Calculated properties

* Au3ScO6 in P-1, temperature: 900, bands: hse06, carriers: electrons, doping: 19: AMSET without the carriers' screening of phonons (r2SCAN's bands fitted to HSE06's, with spin-orbit coupling) polar optical phonon scattering rate of electrons in the pure crystal at 900 K 649.1 per ps
* ZnSb2 in Pna2_1, temperature: 900, bands: hse06, carriers: electrons, doping: 19: AMSET without the carriers' screening of phonons (r2SCAN's bands fitted to HSE06's, with spin-orbit coupling) polar optical phonon scattering rate of electrons in the pure crystal at 900 K 25.0 per ps, thermoelectric power from AMSET for 10¹⁹ electrons/cm³ at 900 K -437 uV/K
* AuInGeTe4 in I-4, temperature: 900, bands: hse06, carriers: electrons, doping: 19: AMSET without the carriers' screening of phonons (r2SCAN's bands fitted to HSE06's, with spin-orbit coupling) polar optical phonon scattering rate of electrons in the pure crystal at 900 K 57.4 per ps, thermoelectric power from AMSET for 10¹⁹ electrons/cm³ at 900 K -340 uV/K
* AgGaAl2Sb2Te2 in P-4m2, temperature: 900, bands: hse06, carriers: electrons, doping: 19: AMSET without the carriers' screening of phonons (r2SCAN's bands fitted to HSE06's, with spin-orbit coupling) polar optical phonon scattering rate of electrons in the pure crystal at 900 K 43.4 per ps, thermoelectric power from AMSET for 10¹⁹ electrons/cm³ at 900 K -241 uV/K